According to r2SCAN, SnGeSi2O8 [P2/m] (biaxially strained by +1.2% in the (001) plane) has a theoretical energy gap of 2.68 eV.